{"formula": "amorphous oxide with a metal composition of In:Ga:Zn = 1:3:6", "case": "Zn atom (bonded to 4 O; 2.39 Å from the defect) at interstitial H (charge +1; as a hydroxyl; nearest metals Zn at 2.4 Å, Ga at 2.5 Å, Zn at 2.6 Å, Zn at 2.8 Å and Zn at 2.9 Å)", "xc": "DFT (r2SCAN)", "remark": "not checked against measurements; a learned potential made the glass; without the cell's charged background, about 0.2 eV higher per unit of positive charge; with the core hole its sign may differ", "Zn 1s binding energy shift without final-state effects, relative to the Zn average in the defect-free film [eV]": 0.37, "Zn 1s binding energy shift without final-state effects, relative to the same atom in the absence of the defect [eV]": 0.19}
{"formula": "non-crystalline InGaZnO4 formed by cooling at 3 kelvin per picosecond", "case": "Zn atom (bonded to 4 O; 2.95 Å from the defect) at interstitial H (charge -1; as a hydroxyl; nearest metals In at 2.3 Å, Ga at 2.5 Å, In at 2.5 Å, Ga at 2.8 Å and Zn at 3.0 Å)", "xc": "DFT (r2SCAN)", "remark": "not checked against measurements; a learned potential made the glass; metals trap two of the electrons, and in HSE06 such forms are almost never as stable as charge +1; without the cell's charged background, about 0.2 eV higher per unit of positive charge; with the core hole its sign may differ", "Zn 1s binding energy shift without final-state effects, relative to the Zn average in the defect-free film [eV]": 0.29, "Zn 1s binding energy shift without final-state effects, relative to the same atom in the absence of the defect [eV]": 0.01}
{"formula": "amorphous oxide with a metal composition of In:Ga:Zn = 1:1:2", "case": "Zn atom (bonded to 4 O; 3.39 Å from the defect) at an O vacancy holding one H (charge +1; as H on metal; the missing O was bonded to 1 In, 1 Ga and 2 Zn; nearest metals Zn at 1.6 Å, In at 2.0 Å, Ga at 2.5 Å, Zn at 3.1 Å and Zn at 3.3 Å)", "xc": "DFT (r2SCAN)", "remark": "not checked against measurements; a learned potential made the glass; includes a lasting rearrangement of the glass; without the cell's charged background, about 0.2 eV higher per unit of positive charge; with the core hole its sign may differ", "Zn 1s binding energy shift without final-state effects, relative to the Zn average in the defect-free film [eV]": 0.38, "Zn 1s binding energy shift without final-state effects, relative to the same atom in the absence of the defect [eV]": 0.22}
{"formula": "amorphous InZnO_x (In/Zn = 1/1)", "case": "Zn atom (with a share of the trapped electrons; neighbours O at 1.93, 1.95 and 2.02 Å; nearest metal In at 2.64 Å; 2.88 Å from the defect) at interstitial H (charge -1; as a hydroxyl; nearest metals Zn at 2.4 Å, Zn at 2.6 Å, Zn at 2.7 Å, Zn at 2.7 Å and Zn at 2.9 Å)", "xc": "DFT (r2SCAN)", "remark": "not checked against measurements; a learned potential made the glass; it may ionize in a larger cell; metals trap two of the electrons, and in HSE06 such forms are almost never as stable as charge +1; includes a lasting rearrangement of the glass; without the cell's charged background, about 0.2 eV higher per unit of positive charge; with the core hole its sign may differ", "Zn 1s binding energy shift without final-state effects, relative to the Zn average in the defect-free film [eV]": 0.24, "Zn 1s binding energy shift without final-state effects, relative to the same atom in the absence of the defect [eV]": 0.63}